Li3Zn2F7(100) [No. 36] was studied in r2SCAN, where its ionization potential equals 7.67 eV.
The (0001) surface of In6WO12 [R-3] was studied in r2SCAN+rVV10, where its ionization potential equals 7.18 eV.
MgBeS2(102) [No. 122] was studied in r2SCAN, where its ionization potential equals 6.67 eV.
Within r2SCAN, the (110) face of petedunnite (CaZnSi2O6) [No. 15] is found to have an ionization potential of 7.54 eV.
Ba4Ag3Mn2O4S4(001) [No. 72] was studied in r2SCAN, where its ionization potential equals 5.44 eV.
Si2Se(010) [No. 63] was studied in r2SCAN, where its ionization potential equals 4.86 eV.
Within r2SCAN, the (102) surface of Zn4TeSe2S [I-42m] is found to have an ionization potential of 5.86 eV.
The (100) surface of monticellite (CaMgSiO4) [Pnma] was studied in r2SCAN, where its ionization potential equals 3.95 eV.
The (100) surface of CaTiGeO5 [C2/c] was studied in r2SCAN, where its ionization potential equals 6.91 eV.
CaBr4(111) [No. 2] was studied in r2SCAN, where its ionization potential equals 7.20 eV.
Within r2SCAN+rVV10, the (100) surface of AlOF [Pnma] is found to have an ionization potential of 7.85 eV.
Sr2Nb2O7(010) [No. 36] was studied in r2SCAN, where its ionization potential equals 6.86 eV.
Li2BaMnV2O8(01-11) [No. 147] was studied in r2SCAN+U, where its ionization potential equals 4.29 eV.
Sr2CuTeO6(101) [No. 87] was studied in r2SCAN, where its ionization potential equals 5.05 eV.
Within r2SCAN, scheelite-type AgReO4(112) is found to have an ionization potential of 7.34 eV.
Within r2SCAN, the (100) surface of InAsTe3 [P21/c] is found to have an ionization potential of 4.92 eV.
Within r2SCAN, Bi6SeO12(11-20) [No. 148] is found to have an ionization potential of 4.95 eV.
Within r2SCAN, Ba4AlNbO8(010) [No. 65] is found to have an ionization potential of 2.94 eV.
LaMnGaO5(201) [No. 55] was studied in r2SCAN+U, where its ionization potential equals 5.50 eV.
Within r2SCAN+rVV10, the (110) surface of Bi4O7 [P-1] is found to have an ionization potential of 5.14 eV.
Within r2SCAN, Ag2SnTe2S(100) [No. 36] is found to have an ionization potential of 5.13 eV.
Within r2SCAN, Sn2GeSi(100) [No. 122] is found to have an ionization potential of 4.89 eV.
RhBr3(011) [No. 62] was studied in r2SCAN+U+rVV10, where its ionization potential equals 6.29 eV.
The (110) surface of CaMnGe2O6 [C2/c] was studied in r2SCAN+U, where its ionization potential equals 5.85 eV.
The (10-2) face of simmonsite (Na2LiAlF6) was studied in r2SCAN+rVV10, where its ionization potential equals 7.54 eV.
Within r2SCAN, MgFeTi4O10(100) [No. 38] is found to have an ionization potential of 3.86 eV.
Within r2SCAN, Rb3Mn2Br7(001) [No. 139] is found to have an ionization potential of 5.38 eV.
The (210) surface of LiSrAs [Pnma] was studied in r2SCAN+rVV10, where its ionization potential equals 3.89 eV.
Ca3Ga2Sn2SiO12(110) [No. 142] was studied in r2SCAN, where its ionization potential equals 5.51 eV.
Within r2SCAN+rVV10, B1 BaO(100) is found to have an ionization potential of 3.23 eV. Measurements on BaO (Fm-3m) find an ionisation energy of 5 eV (photoemission threshold).
CaNi2F6(10-11) [No. 162] was studied in r2SCAN+U, where its ionization potential equals 7.64 eV.
The (011) face of imiterite (Ag2HgS2) [No. 14] was studied in r2SCAN+rVV10, where its ionization potential equals 5.64 eV.